Simulation summary

RPBE//rev-vdW-DF2 run on Rh(100) with adsorbed cyclo-C(CH3)(O)CHCCCH (remark: the same calculation in rev-vdW-DF2 missed its lab check) finished: E_form (ref. CH4(g), H2O(g), H2(g)) = 8.68 eV
rev-vdW-DF2//r2SCAN+rVV10 run on OH-terminated α-cristobalite SiO2(101) with 4.9 OH nm⁻² as single silanols, reaction O-H* + Si2Cl6 + NMe3 → O-Si(SiCl3)Cl2* + NMe3·HCl (first ligand exchange; SiCl3 = trichlorosilyl), lateral cell size 1.63 nm² (remark: r2SCAN+rVV10 missed its lab check on barriers; a higher saddle may lie on the way; other bonds change too; the relay never takes the proton) finished: E_act, referenced to an intermediate = 1.26 eV, transition-state energy relative to the separated reactants = -0.86 eV, reverse energy barrier from the product state before desorption = 1.67 eV, overall barrier Eb (biggest climb from any state to a downstream state, up to and including desorption) = 1.37 eV
r2SCAN+rVV10 run on (111)-oriented bixbyite In2O3 with a bare surface, Hf atom (bonded to 3 N and 5 C, and to O of the surface) of intact adsorbed HfCp(NMe2)3, adsorbed at a surface density of 0.56 × 10¹⁴ per cm² (remark: at best metastable, as a reacted form is lower) finished: shortest Hf–N bond length = 2.04 Å, Hf-N bond length (max) = 2.27 Å, shortest Hf–C bond length = 2.57 Å, Hf-C bond length (max) = 2.64 Å, Hf–O bond length to the surface = 2.20 Å, Δz above the uppermost heavy atom of the adsorbate-free surface = 1.9 Å
r2SCAN+rVV10 run on (2×1)-reconstructed Si(100) surface with each dimer atom capped by a single Cl, etch step Cl2(g) → Cl (held as an anion, near the surface but with no covalent bond to it) + Cl (on the site's own Si and its neighbour Ge), with the surface's Si-Ge parted (the first reaction of Cl2 near the Si-Ge back bond of (*Ge)2(*GeCl)SiCl; Ge in place of three of the site's Si neighbours), 1.18 nm² slab model (remark: so low a frequency is only rough) finished: TS imag. freq. (lower limit) = 80 cm-1
r2SCAN meta-GGA run on interstitial W in organosilicate glass (SiCOH) with CH2 making up a quarter of the inter-silicon bridges, charge state 0, averaged over cells (remark: the glass is a bond-switching model; an electronic state is unsure; a saddle is unconfirmed) finished: Bader charge on the tungsten (W) atom at the migration transition state = 1.26 e, total magnetization at the diffusion saddle point = 2 μB, shortest interatomic distance to W at the migration transition state = 1.82 Å, glass strain energy at the top of the migration barrier = 8.39 eV
ωB97M-V/SMD//B3LYP-D4 with no outer waters and a literature proton hydration energy run on aqueous half-reaction [GeCl(OH)3] + 2 e⁻ ⇌ [GeOCl(OH)]²⁻ + H2O (remark: this method missed its lab check; the method's mean absolute error on like measurements is 0.49 V) finished: standard potential E° vs. SHE = -0.93 V
RPBE on r2SCAN+rVV10 geometries run on TiN/o-HfO2/TiN stack in short circuit ((001)-oriented Pca2_1 film, Ti-terminated (111) electrodes), 8 cation planes thick, rock-salt TiN strained to fit the film, abrupt single-domain model, polarization counted from cubic fluorite, with 1 O removed for each outermost cation at its top interface, polarized away from the top interface (remark: the same calculation in HSE06 missed its lab check) finished: n-type Schottky barrier with polarisation pointing away from the interface = 1.24 eV, n-type Schottky barrier with polarisation pointing towards the interface = 1.23 eV, p-type Schottky barrier with polarisation pointing away from the interface = 3.32 eV, hole barrier height for polarization directed toward the interface = 3.34 eV
rev-vdW-DF2 run on Ir(acac)(CO)2* → Ir(acac)(CO)* + CO* on Ir(111) with 23.0 B per nm² preadsorbed, 1.61 nm² cell, acac: acetylacetonate (remark: the layer has a lower arrangement that the search missed; the barrier may be far too high, as the path may not begin at the reactant's lowest pose; the surface itself rearranges; the search may have missed a lower arrangement of the layer) finished: r(Ir···C) of the scissile bond in the transition structure = 2.55 Å, modulus of the imaginary harmonic frequency of the transition structure on a rigid slab = 86 cm-1, net charge on the adsorbate at the saddle point (Bader partitioning) = -0.93 e, E_ZPE(TS) − E_ZPE(IS) = -0.06 eV
r2SCAN+rVV10 run on B-doped silica glass with B/Si = 4/15 (simulated as Si30B8O72), reaction Si-O + HCl → Si-Cl + H-O of one molecule with one Si-O bond, at one 1.63 Å bond picked for a low product, with the attacked Si bonded to 4 O, and the leaving O to 1 B and 1 Si at an angle of 137° to the bond, in the product (remark: the glass is a bond-switching model) finished: internuclear distance r between the attacked silicon and the leaving oxygen = 3.04 Å, Si–Cl_mol distance at the attacked Si = 2.05 Å, d(Cl_molecule–H_transferred) = 2.23 Å, r(leaving O···transferred H) = 0.97 Å
DFT (PBEsol) run on Si0.5Ge0.5(100) with OH at each dimer's Si site and H at its Ge site, arranged on alternate sides of the dimer row, band of the O-H stretch of hydrogen-bonded OH bonded to Si (2 modes per cell) at the reacting site after the step O-H* + MoO2Cl2 → O-MoO2Cl* + HCl, A_cell = 1.2 nm² (remark: not checked against measurements; one random arrangement of the alloy; the product may have lower forms) finished: integrated IR absorption intensity per cell, polarised along the surface normal = 43 km/mol
HSE06 on r2SCAN+rVV10 geometries run on Zn-W co-doped h-BN-like GaN (37.5% Zn, 12.5% W of cation sites), constrained to be planar, fully relaxed, single Ga24Zn18W6N48 SQS (remark: not checked against measurements; an electronic state is unsure) finished: VBM relative to wurtzite, aligned at the anions = -0.35 eV, ΔEc relative to wurtzite (anion-aligned) = -0.24 eV
DFT (PBEsol) run on perovskite BaTiO3 with 2 Sr for Ba and 2 Hf for Ti in 8 formula units, one quasi-random cell, stress-free, space group Cm, pseudocubic axes a ≤ b ≤ c, single domain at 0 K and fixed strain (remark: the same calculation in r2SCAN+rVV10 missed its lab check; the cell is polar, so this may be a frozen ferroelectric's response) finished: isotropic average of the static dielectric tensor = 48.8, a-axis static dielectric constant = 57.0, static relative permittivity along the b axis = 57.0, static permittivity parallel to the c axis = 32.4
DFT (PBEsol) run on (10-10) face of beta-Si3N4 carrying 4.5 NH2 sites and 4.5 NH sites per nm², band of the antisymmetric C-H stretch of CH3 bonded to Si (6 modes per cell) at the reacting site after the step N-H* + SiMe3(NMe2) → N-SiMe3* + HNMe2, A_cell = 1.3 nm² (remark: such values missed their lab check in r2SCAN+rVV10; the product may have lower forms) finished: ω_harm (intensity-weighted mean) = 3033 cm-1
rev-vdW-DF2//r2SCAN+rVV10 run on bulk InF3 (R-3c), etch reaction InF3(s) + 2 H2O(g) → InF(OH)2(g) + 2 HF(g) (remark: only r2SCAN+rVV10 has a lab check's verdict) finished: total reaction energy per atom removed = 3.37 eV
HSE06 on r2SCAN+rVV10 geometries run on 2H-MoSe2 (P63/mmc) with a substitutional W_Mo density of 6.7×10²⁰ cm⁻³ (4.17% of the Mo sublattice), bulk layered structure, periodically repeated neutral impurities, r2SCAN+rVV10 lattice of the pure host, spin-orbit coupling not included (remark: not checked against measurements) finished: doping-induced valence band edge shift (aligned at the host cores) = 0.002 eV, band-unfolding weight of the VBM state = 100 %, W contribution to the valence band maximum = 2.2 %, conduction-band shift ΔEc relative to the undoped crystal, aligned at the host cores = 0.005 eV, unfolded weight at the conduction band edge Ec = 99 %, W character of the CBM = 1.1 %
DD-PBE0 on HSE06 geometries run on bixbyite Y2O3, Fe_Y defect, charge -2, spin 3/2, on the Y site with 6 O at a mean 2.28 Å, about C1 symmetry, nucleus: Y with 6 O at 2.23 to 2.35 Å, 3.27 Å from the atom with the most spin finished: Voronoi spin population of the atom = -0.063 electrons